GdCuCd$_{7}$Zn$_{7}$Te$_{8}$Se$_{8}$ in Cm / r2SCAN+rVV10 / cell volume per atom: 28.1 Å^3/atom
NaYTiNbO$_{6}$F in P4$_{1}$22 / hybrid DFT (HSE06) / cell volume per atom: 12.1 Å^3/atom
Cu$_{2}$Mn$_{2}$Mo$_{3}$O$_{12}$ in P2$_{1}$2$_{1}$2$_{1}$ / r2SCAN+U / cell volume per atom: 13.1 Å^3/atom
LaIrO$_{3}$ in Pnma / r2SCAN+rVV10 / cell volume per atom: 12.6 Å^3/atom